Calculated properties

Compound & Space group & Case & Theory & Remark & Result \\
\hline
ZrSi & Cmcm & stoichiometric crystal & RPBE + transition-state theory with r²SCAN vibrations & the same calculation in r2SCAN missed its lab check on diffusion in compounds; a lower path may exist & Ea of the net-transport (non-tracer) diffusivity of Zr along b at 300 °C 6.36 eV; log10 of the mass-transport (non-tracer) diffusion coefficient of Zr along the b axis in cm²/s at 100 °C -84.7; log10 of the mass-transport (non-tracer) diffusion coefficient of Zr along the b axis in cm²/s at 300 °C -54.7; log10 of the mass-transport (non-tracer) diffusion coefficient of Zr along the b axis in cm²/s at 400 °C -46.4 \\
ZrAl & Cmcm & stoichiometric crystal & PBEsol + transition-state theory with r²SCAN vibrations & the same calculation in r2SCAN missed its lab check on diffusion in compounds; a lower path may exist & Ea of Zr net-transport diffusivity (not tracer) at 300 °C, ∥ c 3.81 eV; log10 of the mass-transport (non-tracer) diffusion coefficient of Zr along the c axis in cm²/s at 100 °C -52.8; log10 of the mass-transport (non-tracer) diffusion coefficient of Zr along the c axis in cm²/s at 300 °C -34.8; log10 of the mass-transport (non-tracer) diffusion coefficient of Zr along the c axis in cm²/s at 400 °C -29.9 \\